Formula	System	Theory	Effective coordination number of Nd	Average bond length of Nd [angstrom]	Effective coordination number of Hf	Average bond length of Hf [angstrom]	Effective coordination number of O	Average bond length of O [angstrom]
polar orthorhombic (Pca21) HfO2 with Nd on 6.25% of the cation sites and compensating vacancies on 1.56% of the O sites	(111) film at -2% biaxial strain, one quasi-random Hf30Nd2O63 cell	r2SCAN+rVV10	6.8	2.352	6.6	2.114	3.3	2.119